Computed values

According to DFT-r2SCAN, SrCa2Ga2Al2 [R-3m] has an elastic stiffness C11 of 105 GPa, an elastic stiffness C12 of 17.3 GPa, an elastic stiffness C13 of 21.8 GPa, an elastic stiffness C33 of 24.3 GPa, an elastic stiffness C44 of 26.7 GPa and an elastic stiffness C14 of 2.6 GPa.
According to DFT-r2SCAN, Pd6Cu2Ga [Fmmm] has an elastic stiffness C44 of 94.3 GPa, an elastic stiffness C55 of 50.8 GPa and an elastic stiffness C66 of 92.0 GPa.
According to r2SCAN+U+rVV10, AuTiF6 [P-1] has an elastic stiffness C24 of -5.4 GPa, an elastic stiffness C25 of 11.9 GPa, an elastic stiffness C26 of -0.2 GPa, an elastic stiffness C34 of 10.4 GPa, an elastic stiffness C35 of -9.3 GPa and an elastic stiffness C36 of -3.3 GPa.
At the DFT-r2SCAN level, tetragonal IrPd₃Zn₄ [P4/mmm] shows an elastic stiffness C11 of 200 GPa, an elastic stiffness C12 of 182 GPa, an elastic stiffness C13 of 143 GPa, an elastic stiffness C33 of 245 GPa, an elastic stiffness C44 of 90.6 GPa and an elastic stiffness C66 of 104 GPa.
According to DFT-r2SCAN, orthorhombic InO(OH) [Pmn2₁] has an elastic stiffness C44 of 101 GPa, an elastic stiffness C55 of 54.6 GPa and an elastic stiffness C66 of 56.6 GPa.
According to r2SCAN+U, monoclinic SrLaNiRuO₆ [Pc] has an elastic stiffness C11 of 256 GPa, an elastic stiffness C12 of 121 GPa, an elastic stiffness C13 of 130 GPa, an elastic stiffness C22 of 225 GPa, an elastic stiffness C23 of 103 GPa and an elastic stiffness C33 of 265 GPa.
According to DFT-r2SCAN, Y4InC2S [P-6m2] has an elastic stiffness C11 of 172 GPa, an elastic stiffness C12 of 56.8 GPa, an elastic stiffness C13 of 36.4 GPa, an elastic stiffness C33 of 178 GPa and an elastic stiffness C44 of 42.0 GPa.
According to DFT-r2SCAN, monoclinic La₃Cu₂Al₄ [C2/m] has an elastic stiffness C44 of 40.4 GPa, an elastic stiffness C55 of 13.6 GPa, an elastic stiffness C66 of 34.0 GPa, an elastic stiffness C15 of 16.1 GPa, an elastic stiffness C25 of -1.0 GPa and an elastic stiffness C35 of 2.4 GPa.
At the r2SCAN+rVV10 level, triclinic C₁₂H₁₇ClN₄O [P-1] shows an elastic stiffness C45 of 0.4 GPa, an elastic stiffness C46 of 3.0 GPa and an elastic stiffness C56 of -1.8 GPa.
According to DFT-r2SCAN, cubic LaPd₇ [Fm-3m] has an elastic stiffness C11 of 170 GPa, an elastic stiffness C12 of 133 GPa and an elastic stiffness C44 of 63.8 GPa.
According to r2SCAN+rVV10, Ba6P3O [Cmc21] has an elastic stiffness C11 of 49.9 GPa, an elastic stiffness C12 of 17.3 GPa, an elastic stiffness C13 of 18.9 GPa, an elastic stiffness C22 of 49.7 GPa, an elastic stiffness C23 of 18.1 GPa and an elastic stiffness C33 of 60.8 GPa.
According to DFT-r2SCAN, tetragonal ScZn₈ [I4/mmm] (remark: elastically unstable) has an elastic stiffness C11 of 96.2 GPa, an elastic stiffness C12 of 101 GPa, an elastic stiffness C13 of 68.9 GPa, an elastic stiffness C33 of 133 GPa, an elastic stiffness C44 of 48.7 GPa and an elastic stiffness C66 of 33.6 GPa.